{"formula": "amorphous In-Ga-O with In:Ga = 2:1", "case": "O atom (bonded to 4 In; 3.03 Å from the defect) at an O vacancy (charge 0; the missing O was bonded to 3 In and 1 Ga; nearest metals In at 1.7 Å, In at 2.0 Å, Ga at 2.2 Å, In at 2.7 Å and Ga at 3.3 Å)", "xc": "r2SCAN", "remark": "not checked against measurements; a learned potential made the glass; includes a lasting rearrangement of the glass; with the core hole its sign may differ", "O 1s binding energy shift in the initial-state approximation, relative to the O mean in the pristine film [eV]": 0.21, "O 1s binding energy shift in the initial-state approximation, relative to the same atom without the defect [eV]": 0.09}
{"formula": "a-InGaZnO4 at a low density of 5.53 g/cm³", "case": "O atom (neighbours Zn at 1.96 Å (which has 4 O), In at 2.10 Å (4 O), In at 2.28 Å (5 O), In at 2.33 Å (5 O); 2.72 Å from the defect) at an O vacancy (charge +1; the missing O was bonded to 4 In; nearest metals In at 2.2 Å, In at 2.3 Å, In at 2.5 Å, In at 2.5 Å and Ga at 3.5 Å)", "xc": "HSE06 on r2SCAN geometries", "remark": "not checked against measurements; a learned potential made the glass; this form is never the stable one in HSE06", "A_iso(¹⁷O) [MHz]": -58.8, "principal ¹⁷O HFCC (smallest in magnitude) [MHz]": -48.9, "intermediate-magnitude principal value of the ¹⁷O hyperfine tensor [MHz]": -49.1, "largest-magnitude principal component of the oxygen-17 hyperfine interaction [MHz]": -78.3}